DFT results

When CoCuAl$_2$ [P4/mmm, tetragonal] (lattice fixed to that of TiCuAl$_2$) is calculated with HSE06 hybrid DFT, the average DOS within approximately ±0.2 eV of the Fermi level is 0.312 states/eV per atom, the spin polarization near E$_F$ is -36.66 % and the largest local spin magnetic moment μ$_{spin}$ is 1.501 μB.
When Pd$_4$AuGaP [P4/mmm, tetragonal] is calculated with HSE06 hybrid DFT (remark: doubtful), the average DOS within approximately ±0.2 eV of the Fermi level is 0.290 states/eV per atom.